DFT results

Compound, Case, Theory, Remark, Result
O vacancy with 2 H atoms added near the interface between amorphous SiO2 and β-Ga2O3(-201), "at a depth of 1.0 Å inside the β-Ga2O3, measured from interface 1", TASK, one site in one model; a metastable level in HSE06; the passivant doesn't stay bonded at the defect; the defect moves or rebonds away from this site; its depth differs with its charge; the same calculation in HSE06 missed its lab check, ε(+3/+2) − E_VBM(β-Ga2O3) 1.16 eV
V_O–S pair near the amorphous Al2O3/β-Ga2O3(-201) heterointerface, "in the amorphous Al2O3, 1.1 Å away from interface 1", DFT-r2SCAN, one site in one model; a metastable level in HSE06; includes a wider rearrangement of the stack; the same calculation in HSE06 missed its lab check, ε(+2/+1) − E_VBM(β-Ga2O3) 1.40 eV